Simulation summary

cyclo-CH(SiI3)CHCHCHCH/NiSi(111) (Ni/Si termination) was studied in detailed balance with unit sticking on rev-vdW-DF2 (remark: this method missed its lab check on binding energies), where its log10 of the desorption rate constant in s⁻¹ (200 °C) equals -1.7, its log10 of the desorption rate constant in s⁻¹ (300 °C) equals 2.1 and its log10 of the desorption rate constant in s⁻¹ (400 °C) equals 4.8. Within detailed balance with unit sticking on r²SCAN+rVV10//rev-vdW-DF2, CH3 adsorbed on an aluminum-terminated γ-TiAl(110) slab (remark: the same calculation in rev-vdW-DF2 missed its lab check on binding energies; the slab's lower magnetic state isn't used) is found to have a log10 of the desorption rate constant in s⁻¹ (200 °C) of -1.6, a log10 of the desorption rate constant in s⁻¹ (300 °C) of 1.3 and a log10 of the desorption rate constant in s⁻¹ (400 °C) of 3.3. Within detailed balance with unit sticking on r²SCAN+rVV10//rev-vdW-DF2, SiBrI3 adsorbed on Si-terminated NbSi2(10-12) (remark: the same calculation in rev-vdW-DF2 missed its lab check on binding energies) is found to have a log10 of the desorption rate constant in s⁻¹ (200 °C) of 9.3, a log10 of the desorption rate constant in s⁻¹ (300 °C) of 10.6 and a log10 of the desorption rate constant in s⁻¹ (400 °C) of 11.4. Al(CH2CHCH2)(N(CH3)2)2 adsorbed on Al/Rh-terminated RhAl(110) was studied in detailed balance with unit sticking on r²SCAN+rVV10//rev-vdW-DF2 (remark: the same calculation in rev-vdW-DF2 missed its lab check on binding energies), where its log10 of the desorption rate constant in s⁻¹ (200 °C) equals -14.8, its log10 of the desorption rate constant in s⁻¹ (300 °C) equals -8.4 and its log10 of the desorption rate constant in s⁻¹ (400 °C) equals -4.0. Within detailed balance with unit sticking on optB88-vdW//rev-vdW-DF2, the CH2CHCCH adsorbate on Mo(110) (remark: the same calculation in rev-vdW-DF2 missed its lab check on binding energies) is found to have a log10 of the desorption rate constant in s⁻¹ (200 °C) of -30.2, a log10 of the desorption rate constant in s⁻¹ (300 °C) of -21.5 and a log10 of the desorption rate constant in s⁻¹ (400 °C) of -15.5. CH3C(CH2)OH adsorbed on Co(0001) was studied in detailed balance with unit sticking on optB88-vdW//rev-vdW-DF2 (remark: the same calculation in rev-vdW-DF2 missed its lab check on binding energies), where its log10 of the desorption rate constant in s⁻¹ (200 °C) equals 6.6, its log10 of the desorption rate constant in s⁻¹ (300 °C) equals 8.6 and its log10 of the desorption rate constant in s⁻¹ (400 °C) equals 9.9. NH3 on the Si-terminated IrSi(011) surface (axes b < a < c) was studied in detailed balance with unit sticking on r²SCAN+rVV10//rev-vdW-DF2 (remark: the same calculation in rev-vdW-DF2 missed its lab check on binding energies), where its log10 of the desorption rate constant in s⁻¹ (200 °C) equals 0.7, its log10 of the desorption rate constant in s⁻¹ (300 °C) equals 3.3 and its log10 of the desorption rate constant in s⁻¹ (400 °C) equals 5.0. Within detailed balance with unit sticking on r²SCAN+rVV10//rev-vdW-DF2, the CH3CH2CH2CH3 adsorbate on Pt(111) (remark: the same calculation in rev-vdW-DF2 missed its lab check on binding energies) is found to have a log10 of the desorption rate constant in s⁻¹ (200 °C) of 8.1, a log10 of the desorption rate constant in s⁻¹ (300 °C) of 9.3 and a log10 of the desorption rate constant in s⁻¹ (400 °C) of 10.2. Within detailed balance with unit sticking on r²SCAN+rVV10//rev-vdW-DF2, TiCl4 on (131)-oriented C54 TiSi2 with a mixed Si/Ti terminating layer (crystal axes chosen so that a < b < c) (remark: the same calculation in rev-vdW-DF2 missed its lab check on binding energies) is found to have a log10 of the desorption rate constant in s⁻¹ (200 °C) of -19.1, a log10 of the desorption rate constant in s⁻¹ (300 °C) of -12.8 and a log10 of the desorption rate constant in s⁻¹ (400 °C) of -8.4. Within detailed balance with unit sticking on RPBE//rev-vdW-DF2, Al(CH3)ClI adsorbed on Al-terminated Al3Ti(110) (remark: the same calculation in rev-vdW-DF2 missed its lab check on binding energies; some starts fell apart, so it may be short-lived) is found to have a log10 of the desorption rate constant in s⁻¹ (200 °C) of 7.6, a log10 of the desorption rate constant in s⁻¹ (300 °C) of 9.3 and a log10 of the desorption rate constant in s⁻¹ (400 °C) of 10.4. Within detailed balance with unit sticking on rev-vdW-DF2, SiBr3CH3 on Si-terminated TaSi2(10-12) (remark: this method missed its lab check on binding energies) is found to have a log10 of the desorption rate constant in s⁻¹ (200 °C) of 12.0, a log10 of the desorption rate constant in s⁻¹ (300 °C) of 12.8 and a log10 of the desorption rate constant in s⁻¹ (400 °C) of 13.3. Within detailed balance with unit sticking on optB88-vdW//rev-vdW-DF2, the CH3NC(CH3)NCH2 adsorbate on the Al/Ni-terminated NiAl(110) facet (remark: the same calculation in rev-vdW-DF2 missed its lab check on binding energies) is found to have a log10 of the desorption rate constant in s⁻¹ (200 °C) of -5.8, a log10 of the desorption rate constant in s⁻¹ (300 °C) of -1.5 and a log10 of the desorption rate constant in s⁻¹ (400 °C) of 1.5.